Simulation summary

- Ag₃WO₃F₃ [R3]: r2SCAN mean Bader basin volume (Ag) 18.6 Å³, mean Bader basin volume (W) 8.9 Å³, mean Bader basin volume (O) 13.0 Å³, mean Bader basin volume (F) 12.2 Å³
- Y₅Ir₂Ag [I4/mcm]: r2SCAN mean Bader basin volume (Y) 18.7 Å³, mean Bader basin volume (Ir) 33.8 Å³, mean Bader basin volume (Ag) 38.9 Å³
- TiIrIn [C2/m]: r2SCAN mean Bader basin volume (Ti) 9.6 Å³, mean Bader basin volume (Ir) 26.1 Å³, mean Bader basin volume (In) 20.8 Å³
- Ti₄SnTe₈ [R3̄m]: r²SCAN+rVV10 mean Bader basin volume (Ti) 11.4 Å³, mean Bader basin volume (Sn) 23.3 Å³, mean Bader basin volume (Te) 39.2 Å³
- Sr₃Au₄Zn₂In₂ [P3̄m1]: r2SCAN mean Bader basin volume (Sr) 19.7 Å³, mean Bader basin volume (Au) 33.5 Å³, mean Bader basin volume (Zn) 21.3 Å³, mean Bader basin volume (In) 24.6 Å³
- Lu₅Ga₃O [I4/mcm]: r2SCAN mean Bader basin volume (Lu) 16.7 Å³, mean Bader basin volume (Ga) 31.5 Å³, mean Bader basin volume (O) 13.1 Å³
- μ-Nb₇Co₆: r2SCAN mean Bader basin volume (Nb) 15.1 Å³, mean Bader basin volume (Co) 13.5 Å³
- ScB₁₂H₁₂ [C2/c]: r2SCAN mean Bader basin volume (Sc) 13.6 Å³, mean Bader basin volume (B) 6.6 Å³, mean Bader basin volume (H) 10.5 Å³
- Mg(VO)₂(PO₄)₂ [P2₁/c]: r²SCAN+U mean Bader basin volume (Mg) 4.7 Å³, mean Bader basin volume (V) 7.2 Å³, mean Bader basin volume (P) 2.7 Å³, mean Bader basin volume (O) 14.6 Å³
- K₄InCl₅ [C2/m]: r²SCAN+rVV10 mean Bader basin volume (K) 21.2 Å³, mean Bader basin volume (In) 31.6 Å³, mean Bader basin volume (Cl) 37.9 Å³
- Mn₂O₃F [Cmcm]: r²SCAN+U mean Bader basin volume (Mn) 7.2 Å³, mean Bader basin volume (O) 11.6 Å³, mean Bader basin volume (F) 10.7 Å³
- Hf₃Fe₂Rh [P4/mmm]: r2SCAN mean Bader basin volume (Hf) 13.8 Å³, mean Bader basin volume (Fe) 17.2 Å³, mean Bader basin volume (Rh) 20.8 Å³
- stillwellite-type LaSiBO₅ [P3₁]: r2SCAN mean Bader basin volume (La) 17.9 Å³, mean Bader basin volume (Si) 2.8 Å³, mean Bader basin volume (B) 1.1 Å³, mean Bader basin volume (O) 14.1 Å³
- Ca₂Au₆Si₃ [P6̄2m]: r2SCAN mean Bader basin volume (Ca) 13.5 Å³, mean Bader basin volume (Au) 24.5 Å³, mean Bader basin volume (Si) 14.2 Å³
- FrTlBr2 [R-3m]: r²SCAN+rVV10 mean Bader basin volume (Fr) 45.1 Å³, mean Bader basin volume (Tl) 34.4 Å³, mean Bader basin volume (Br) 43.6 Å³
- Ni₂AgZn₉ [P4/mmm]: r2SCAN mean Bader basin volume (Ni) 13.1 Å³, mean Bader basin volume (Ag) 17.5 Å³, mean Bader basin volume (Zn) 12.9 Å³
- Cs₂NaSmI₆ [Fm3̄m]: r²SCAN+rVV10 mean Bader basin volume (Cs) 45.1 Å³, mean Bader basin volume (Na) 9.3 Å³, mean Bader basin volume (Sm) 18.9 Å³, mean Bader basin volume (I) 55.3 Å³
- BaNi2In2 [C2/m]: r2SCAN mean Bader basin volume (Ba) 26.9 Å³, mean Bader basin volume (Ni) 17.2 Å³, mean Bader basin volume (In) 26.2 Å³
- Gd₇O₁₂ [R3̄]: r2SCAN mean Bader basin volume (Gd) 14.5 Å³, mean Bader basin volume (O) 14.8 Å³
- GaPSe₄ [P4̄2c]: r²SCAN+rVV10 mean Bader basin volume (Ga) 13.8 Å³, mean Bader basin volume (P) 15.2 Å³, mean Bader basin volume (Se) 34.0 Å³
- ZrTi3Ni2 [C2/m]: r2SCAN mean Bader basin volume (Zr) 15.2 Å³, mean Bader basin volume (Ti) 13.8 Å³, mean Bader basin volume (Ni) 18.5 Å³
- Zr₂AgGa₂ [P4/mbm]: r2SCAN mean Bader basin volume (Zr) 16.2 Å³, mean Bader basin volume (Ag) 22.4 Å³, mean Bader basin volume (Ga) 19.2 Å³
- AgAuZn₆ [R3̄]: r2SCAN mean Bader basin volume (Ag) 18.4 Å³, mean Bader basin volume (Au) 21.6 Å³, mean Bader basin volume (Zn) 13.5 Å³
- Sr₂CuO₂(CO₃) [I4̄2m]: r²SCAN+U mean Bader basin volume (Sr) 16.7 Å³, mean Bader basin volume (Cu) 10.2 Å³, mean Bader basin volume (C) 2.8 Å³, mean Bader basin volume (O) 13.7 Å³